First-principles data

BeS₂Zn in P3m1, temp. 300 K | r²SCAN | frequency at 50% cumulative lattice thermal conductivity: 65 cm⁻¹ | frequency at 90% cumulative lattice thermal conductivity: 197 cm⁻¹
LiMnSb in P4/nmm, temp. 300 K | r²SCAN | frequency at 50% cumulative lattice thermal conductivity: 44 cm⁻¹ | frequency at 90% cumulative lattice thermal conductivity: 96 cm⁻¹